{"compound": "AlB₃N₄", "space_group": "Imm2", "system": "at a pressure of 2 GPa", "method": "PBE+D3", "mean atomic volume [Å³/atom]": 9.6}